Computed values

crystal & symmetry & system & expt. & functional & remark & CBM depth below vacuum [eV] \\
\hline
CdI2 & P-3m1 & 2D sheet, 2 layers thick & - & HSE06+D3 & - & 3.62 \\
B4NP2As & Cm & (010) slab, 7.6 Å slab & - & LDA & - & 4.68 \\
Cd2ZnSe3 & P31m & (10-10) slab, 6.3 Å slab & - & PBEsol & - & 3.97 \\
SrSbO2Cl & P21/m & (110) surface, 10.5 Å film & - & r2SCAN+rVV10 & - & 2.67 \\
BiTeCl & P63mc & 2D sheet, 3 layers thick & - & rev-vdW-DF2 & doubtful & 4.21 \\
GaSF & Pnnm & 2D sheet, 4 layers thick & - & HSE06+D3 & - & 4.65 \\
michenerite (PdBiTe) & - & (001) slab, 6.6 Å slab & - & r2SCAN & - & 4.29 \\
CaGe2As2 & R-3m & 2D sheet, 3 layers thick & - & HSE06 & - & 3.65 \\
orange HgI2 & I41/amd & 2D sheet, 2 layers thick & - & r2SCAN+rVV10 & - & 4.55 \\
Cd2ZnS2Te & Imm2 & (010) slab, 6.3 Å slab & - & PBEsol & - & 4.09 \\
Pb3CdSSe3 & Imm2 & 2D sheet, 2 layers thick & - & SCAN & doubtful & 3.67 \\
ordered Zr0.75Ti0.25S2 & - & 2D sheet & - & r2SCAN & - & 5.60 \\
HgC4N2H4Br2 & C2/m & (100) slab, 17.9 Å slab & - & r2SCAN & - & 3.85 \\
InSeO3F & P21/m & (010) slab, 10.2 Å slab & - & HSE06 & - & 3.69 \\
Rb2WF4Cl2 & C2/m & (010) slab, 9.2 Å slab & - & HSE06 & doubtful: this k-mesh is coarse for a metal & 3.21 \\
CoTeI & C2/m & sheet, 1 layer & - & LDA+U & - & 4.30 \\
CdHg4ZnS6 & Cm & (010) slab, 6.1 Å slab & - & r2SCAN & - & 4.41 \\
In2O3 & C2/m & (001) surface, 13.2 Å film & In2O3 (Ia-3): electron affinity 4.5 eV & PBEsol & - & 5.81 \\
Ti2SnPtSe8 & C2/m & 2D sheet, 2 layers thick & - & EV93 & - & 4.88 \\
LaGaSe2 & Pmc21 & (010) slab, 11.6 Å slab & - & r2SCAN & - & 2.70 \\
KZnP & P-6m2 & (11-20) surface, 12.1 Å film & - & TASK & - & 0.95 \\
Li4UO5 & I4/m & (110) slab, 18.9 Å slab & - & r2SCAN+SOC & - & 3.35 \\
Mg3S2Se & Immm & (010) slab, 5.3 Å slab & - & PBEsol & - & 2.79 \\
ordered Si0.5Sn0.5 & P63mc & (11-20) slab, hydrogen-terminated film, 8.4 Å thick & - & LDA & - & 3.28 \\
BaTiO3 & P21/m & (001) slab, 12.6 Å slab & BaTiO3 (phase not stated): electron affinity 3.82 eV (conduction band minimum relative to vacuum) & HSE06 & - & 0.96 \\
Ba2GeO2Te2 & P21/m & (110) slab, 9.3 Å slab & - & HSE12s & - & 1.79 \\
ZrSn2S5Se & Cm & 2D sheet, 2 layers thick & - & rVV10 & - & 5.88 \\
Ga4P3Sb & Cm & (010) surface, 7.9 Å film & - & LDA & - & 4.31 \\
Sc2S2BrI & Pmm2 & 2D sheet, number of layers: 1 & - & LDA & doubtful & 4.56 \\
Sr2ZnPAs & Cmc21 & (100) slab, 8.4 Å slab & - & HSE06 & - & 2.23 \\
In2BP3 & I-4m2 & (100) surface, 7.5 Å film & - & sX-LDA & - & 4.65 \\
Gd3CuO6 & P-1 & (110) slab, 8.8 Å slab & - & PBEsol & doubtful: the cells may differ in a second way, such as a distortion that only some of them made, so their differences needn't come from the stated change & 5.01 \\